With DFT (PBEsol), we obtain for the lanthanum dysprosium aluminum oxide LaDyAl2O6 (space group #155) a highest spin moment of any atom of 4.825 μ_B.

Calculations on Hf2TiVO8 (space group Cm) (-2.25% uniaxial strain along [001]) with DFT (PBEsol) yield a highest spin moment of any atom of 0.916 μ_B, a total energy per atom referenced to zero strain of 4.061 meV per atom and a σ_uniaxial (tensile > 0) of -4.146 GPa.

With DFT (r2SCAN), we obtain for the sodium iron oxide Na6FeO4 (space group #186) a highest spin moment of any atom of 3.860 μ_B.

Calculations on VCuI2F (space group #12) with DFT (PBEsol) (remark: doubtful: differences from other cells or methods may come from unequal k-meshes, smearings or other settings) yield a highest spin moment of any atom of 1.923 μ_B.